First-principles data

r2SCAN+rVV10 run on Sr2P (R-3m) finished: formation enthalpy = -1.0 eV per atom
DFT (r2SCAN) run on ThPt2Si2 (P4/nmm) finished: formation enthalpy = -1.2 eV per atom